DFT results

compound	symmetry	system	functional	remark	result
palladium silver nitride (PdAgN2)	P63/mmc, no. 194	-	MS1	-	density of states within about 0.2 eV of the Fermi level 0.813 states/eV per atom
yttrium palladium phosphide (YPd3P)	I4mm, no. 107	-	HSEsol+SOC	-	density of states within about 0.2 eV of the Fermi level 0.449 states/eV per atom
Ca-Ta-Ir compound CaTaIr	P4/nmm, no. 129	-	LDA	-	density of states within about 0.2 eV of the Fermi level 0.680 states/eV per atom
TiNbMoZn	P4mm	-3% uniaxial strain along [001], other dimensions held	WC	-	density of states within about 0.2 eV of the Fermi level 0.801 states/eV per atom; mean Fermi velocity 2.955 10⁵ m/s
PtCoO2	R-3m	-	r²SCAN	-	density of states within about 0.2 eV of the Fermi level 0.118 states/eV per atom; Drude plasma energy (mean over directions) 4.829 eV; Drude plasma energy (in the basal plane) 5.914 eV; resistivity times mean free path, ρλ (mean over directions) 22.22 10⁻¹⁶ Ω m²; resistivity times mean free path, ρλ (in the basal plane) 14.82 10⁻¹⁶ Ω m²
Ta-Ru-Al compound Ta3Ru4Al	Cmmm, no. 65	-	LAK	-	density of states within about 0.2 eV of the Fermi level 0.697 states/eV per atom
Sc-V compound ScV5	Cmmm, no. 65	-	r²SCAN	-	density of states within about 0.2 eV of the Fermi level 1.512 states/eV per atom
zirconium molybdenum sulfide (ZrMoS4)	R3m, no. 160	-	HSE06+D3(BJ)	-	density of states within about 0.2 eV of the Fermi level 0.211 states/eV per atom
Ti-Mo-Ir compound Ti3MoIr2	Cmmm, no. 65	under biaxial strain of +1% in the (001) plane	BLYP	-	density of states within about 0.2 eV of the Fermi level 0.481 states/eV per atom; energy relative to the unstrained cell 2.779 meV/atom; mean in-plane stress, positive in tension 2.802 GPa
CrB-type nickel monoboride	-	+6.75% shear, axes [100] and [010]	PBEsol	-	density of states within about 0.2 eV of the Fermi level 0.294 states/eV per atom; mean Fermi velocity 4.557 10⁵ m/s; energy relative to the unstrained cell 15.62 meV/atom; shear stress 9.468 GPa
Au2GeSTe2	P3m1, no. 156	fixed In2GeSTe2 cell	PBEsol	doubtful: a control may not isolate what it is meant to, or may not be quite as described	density of states within about 0.2 eV of the Fermi level 0.493 states/eV per atom
Ti-Pb compound Ti5Pb	Cmmm, no. 65	-	r2SCAN+SOC	-	density of states within about 0.2 eV of the Fermi level 1.136 states/eV per atom
tin triphosphide	Pmm2, no. 25	fixed SnAs3 cell	HSEsol	-	density of states within about 0.2 eV of the Fermi level 0.270 states/eV per atom
LaNiGe2Sn	I4mm	-	r2SCAN-L	-	density of states within about 0.2 eV of the Fermi level 0.280 states/eV per atom
Ti-Ni-Pb compound TiNi2Pb	Fm-3m, no. 225	fixed TiNi2Sn cell	r²SCAN	-	density of states within about 0.2 eV of the Fermi level 0.571 states/eV per atom; mean Fermi velocity 3.566 10⁵ m/s; largest spin moment on one atom 0.000 μB
zirconium titanium tin telluride (ZrTiSnTe6)	P3m1, no. 156	-	LDA	-	density of states within about 0.2 eV of the Fermi level 0.433 states/eV per atom
tin carbide (Sn7C)	Pmm2, no. 25	-	r²SCAN	-	density of states within about 0.2 eV of the Fermi level 0.148 states/eV per atom
RuPt5	Cmmm	-	r2SCAN+rVV10	-	density of states within about 0.2 eV of the Fermi level 1.465 states/eV per atom
vanadium nickel silicide (VNiSi)	Imma, no. 74	fixed NbNiSi cell	HSE06	-	density of states within about 0.2 eV of the Fermi level 0.537 states/eV per atom
Cr4N	Cmmm	-	PBEsol	-	density of states within about 0.2 eV of the Fermi level 1.056 states/eV per atom
V2Pt3Zn	P4/mmm	-	optB88-vdW	-	density of states within about 0.2 eV of the Fermi level 0.593 states/eV per atom
Ti-Ni-Au compound Ti2NiAu	P4mm, no. 99	-	PBEsol	-	density of states within about 0.2 eV of the Fermi level 0.763 states/eV per atom; mean Fermi velocity 2.883 10⁵ m/s
ordered Ta0.5Nb0.5Co3	P4/mmm, no. 123	-	HSE06	-	density of states within about 0.2 eV of the Fermi level 0.379 states/eV per atom
ordered Ga0.6In0.4Bi	I-4m2, no. 119	under biaxial strain of +2.4% in the (100) plane	r²SCAN	-	density of states within about 0.2 eV of the Fermi level 0.096 states/eV per atom; energy relative to the unstrained cell 8.654 meV/atom; mean in-plane stress, positive in tension 1.643 GPa
Sc2GeSe	R-3m	+1.12% shear strain between [0001] and [1-100]	LDA	-	density of states within about 0.2 eV of the Fermi level 0.252 states/eV per atom; mean Fermi velocity 5.036 10⁵ m/s; energy relative to the unstrained cell 0.581 meV/atom; shear stress 0.854 GPa
ordered Sn0.5Ge0.25Si0.25	Fmm2, no. 42	under biaxial strain of -1.5% in the (100) plane	r²SCAN	-	density of states within about 0.2 eV of the Fermi level 0.077 states/eV per atom; energy relative to the unstrained cell 4.440 meV/atom; mean in-plane stress, positive in tension -1.549 GPa
AlB2-type yttrium disilicide	-	+2.4% [1-100] uniaxial strain	r2SCAN+rVV10	-	density of states within about 0.2 eV of the Fermi level 0.503 states/eV per atom; mean Fermi velocity 7.400 10⁵ m/s; uniaxial stress, positive in tension -2.010 GPa
molybdenum diarsenide	C2/m, no. 12	external pressure of 5 GPa	LDA	-	density of states within about 0.2 eV of the Fermi level 0.346 states/eV per atom
vanadium molybdenum silicide (V5MoSi2)	P-4m2, no. 115	-	OFR2	doubtful: the average over energy may be far from the value at the Fermi level itself, and can even change the other way	density of states within about 0.2 eV of the Fermi level 1.222 states/eV per atom
RbMoSeO6	P312, no. 149	+1% [11-20] uniaxial strain	PBEsol	-	density of states within about 0.2 eV of the Fermi level 0.195 states/eV per atom; energy relative to the unstrained cell 0.014 meV/atom; uniaxial stress, positive in tension 1.018 GPa
PtTe	R-3m	+2.4% uniaxial strain along [1-100]	r2SCAN+rVV10	-	density of states within about 0.2 eV of the Fermi level 0.445 states/eV per atom; mean Fermi velocity 8.256 10⁵ m/s
La-Ir-Zn compound LaIrZn	P-6m2, no. 187	-	LDA	-	density of states within about 0.2 eV of the Fermi level 0.453 states/eV per atom